LC-ωPBE predicts that CuAgCdGeS3Se (space group P1) has a volume of 21.5 Å³ per atom.
r2SCAN meta-GGA gives CdAlF6 (space group R-3) an average DOS within approximately ±0.2 eV of the Fermi level of 1.213 states/eV per atom.
vdW-DF gives CaMg2Se3 (space group Immm) a volume of 23.9 Å³ per atom.
HSE06 hybrid DFT gives Lu4Ir2AgAuC2 (space group I4/mmm) a theoretical bandgap energy of 0.00 eV.